B4 La2 Mn5 in Fmmm, orthorhombic | r2SCAN | heat of formation: -0.22 eV atom⁻¹
C4 Nb1 Sc1 Zr2 in Imma, orthorhombic | PET-OMAD-S (machine-learned potential) | heat of formation: -0.77 eV atom⁻¹